DFT results

crystal  space group  system  functional  remark  result
PtPd2  P-3m1  -  OFR2  -  atomic volume 15 Å³ per atom
YRe2Ga2C  P4/mmm  -  HISS  -  theoretical E_g 0.0 eV
YAl3O6  R3  +2.25% uniaxial strain along [0001]  WC  -  strain energy E_s 4.045 meV per atom; σ_uniaxial (tensile > 0) 5.908 GPa
MgCd5Pt4Au2  I4/mmm  -  r2SCAN+SOC  -  ΔE_f -0.4 eV atom⁻¹
TaIrCu  Cmcm  -  r2SCAN+D3(BJ)-ATM  -  electronic density of states near the Fermi level (within about 0.2 eV) 0.352 states/eV per atom
AlB3P2As2  P3m1  +1% biaxial strain in the (0001) plane  MN15-L  -  electronic density of states near the Fermi level (within about 0.2 eV) 0.073 states/eV per atom
In7NP6  R3m  -  SevenNet-l3i5 (machine-learned potential)  -  atomic volume 25 Å³ per atom
RhAsSe  P2_13  -0.75% biaxial strain parallel to (111)  r²SCAN  -  strain energy E_s 1.682 meV per atom; average in-plane stress (σ_xx + σ_yy)/2 (tensile > 0) -2.067 GPa
chalcostibite copper antimony disulfide  -  +1.5% strain applied along the [100] axis  PBEsol  -  strain energy E_s 1.347 meV per atom; σ_uniaxial (tensile > 0) 1.437 GPa
MgCdHg3S5  R3m  -3% biaxial strain parallel to (10-10)  PET-MAD-S 1.6 (machine-learned potential)  -  lowest zone-centre optic mode frequency (negative when imaginary) 14.68 cm-1
oxygen  P4_2/mnm  -  r2SCAN+D3(BJ)  doubtful  theoretical E_g 2.1 eV
RbAu3S2  P-3m1  -  PBEsol  -  lowest zone-centre optic mode frequency (negative when imaginary) 43.57 cm-1; average ε_∞ 6.516; isotropically averaged refractive index n(λ → ∞) 2.553
Ga5P2As2Sb  R3m  -  r²SCAN  -  lowest zone-centre optic mode frequency (negative when imaginary) 41.70 cm-1
CdPbGePAs  P1  -  vdW-DF2  -  theoretical E_g 0.0 eV
GaAl3PAs3  Cm  in the unit cell of GaAl3PSb3  r²SCAN  without LO-TO splitting  highest Γ-point phonon frequency 329 cm-1
Ba2ReH7  Cm  -0.8% biaxial strain parallel to (001)  vdW-DF3-opt2  -  strain energy E_s 0.472 meV per atom; average in-plane stress (σ_xx + σ_yy)/2 (tensile > 0) -0.606 GPa